Calculated properties

[PET-MAD-S 1.6 (machine-learned potential)] TaHfSi2 (space group Pmmm, no. 47): lowest optical phonon at the zone centre (negative if imaginary) = -123.8 cm⁻¹
[MACE-MPA-0 (machine-learned potential)] ZrGeO4 (space group P-4m2): lowest optical phonon at the zone centre (negative if imaginary) = -69.05 cm⁻¹
[MACE-MPA-0 (machine-learned potential)] PbCu2O2 (space group I41/amd): lowest optical phonon at the zone centre (negative if imaginary) = -166.8 cm⁻¹
[PET-OMat-S (machine-learned potential)] Cu4FeCrGe2 (space group R-3m, no. 166): lowest optical phonon at the zone centre (negative if imaginary) = 37.57 cm⁻¹
[DFT-PBE] tetragonal InTe (space group I4/mcm, no. 140), [110] axis strained by -2.25%, remaining dimensions unchanged (remark: doubtful): lowest optical phonon at the zone centre (negative if imaginary) = -65.75 cm⁻¹
[Stillinger-Weber (force field)] ZnCd7Te8 (space group P3m1, no. 156): lowest optical phonon at the zone centre (negative if imaginary) = 18.51 cm⁻¹
[DFT-PBEsol] Al3PAs2 (space group Imm2, no. 44), ε_[010] = -1.5%, uniaxial: lowest optical phonon at the zone centre (negative if imaginary) = 90.58 cm⁻¹, mean electronic relative permittivity = 9.106, long-wavelength refractive index (mean over directions) = 3.018
[DFT-PBEsol] RePb2LiO6 (space group Fm-3m, no. 225): lowest optical phonon at the zone centre (negative if imaginary) = -148.4 cm⁻¹
[DFT-r2SCAN] Bi2SSeTe, two-dimensional structure, biaxial in-plane strain ε = +1.5%: lowest optical phonon at the zone centre (negative if imaginary) = 38.58 cm⁻¹
[PET-MAD-S 1.6 (machine-learned potential)] Zn6SeTe5 (space group Cmmm, no. 65): lowest optical phonon at the zone centre (negative if imaginary) = -89.72 cm⁻¹
[rigid-ion Morse (force field)] SnSiO4 (space group I-4m2, no. 119): lowest optical phonon at the zone centre (negative if imaginary) = 43.37 cm⁻¹
[PET-OMat-S (machine-learned potential)] MgNi2O3 (space group P-3m1): lowest optical phonon at the zone centre (negative if imaginary) = 157.9 cm⁻¹
[DFT-r2SCAN] Si2CGe (space group P3m1, no. 156), [0001] axis strained by -3.6%, remaining dimensions unchanged: lowest optical phonon at the zone centre (negative if imaginary) = 96.19 cm⁻¹
[REBO (force field)] MoS2, two-dimensional structure, biaxial in-plane strain ε = +1.6%: lowest optical phonon at the zone centre (negative if imaginary) = 281.4 cm⁻¹
[AM05] Sc2MgC2 (space group P-6m2, no. 187), (0001) biaxial strain, ε = -1%: lowest optical phonon at the zone centre (negative if imaginary) = 110.3 cm⁻¹
[Stillinger-Weber (force field)] Cd3HgS2Se2 (space group Pmm2, no. 25): lowest optical phonon at the zone centre (negative if imaginary) = 59.11 cm⁻¹
[SevenNet-l3i5 (machine-learned potential)] HgNi4Mn2Ge (space group R-3m, no. 166): lowest optical phonon at the zone centre (negative if imaginary) = 70.88 cm⁻¹
[DFT-PBE] CaLu2S4 (space group Fd-3m, no. 227): lowest optical phonon at the zone centre (negative if imaginary) = 51.19 cm⁻¹, mean electronic relative permittivity = 4.987, long-wavelength refractive index (mean over directions) = 2.233, birefringence (extraordinary less ordinary index) = 0.000
[GFN1-xTB (tight binding)] β-Sn: lowest optical phonon at the zone centre (negative if imaginary) = -53.80 cm⁻¹
[PBE+D3(BJ)] AlBNP (space group P-6m2, no. 187), in the AlBNAs lattice: lowest optical phonon at the zone centre (negative if imaginary) = 45.12 cm⁻¹
[SevenNet-l3i5 (machine-learned potential)] rhombohedral Sb, [1-100] axis strained by -2.25%, remaining dimensions unchanged: lowest optical phonon at the zone centre (negative if imaginary) = 96.23 cm⁻¹
[PET-OMat-S (machine-learned potential)] CaMnO3 (space group R-3): lowest optical phonon at the zone centre (negative if imaginary) = 194.6 cm⁻¹
[SevenNet-l3i5 (machine-learned potential)] CdLi2GeO4 (space group C2/m, no. 12): lowest optical phonon at the zone centre (negative if imaginary) = 97.76 cm⁻¹
[PET-OMat-S (machine-learned potential)] Pb3Ge2Te5 (space group R-3m, no. 166): lowest optical phonon at the zone centre (negative if imaginary) = -52.32 cm⁻¹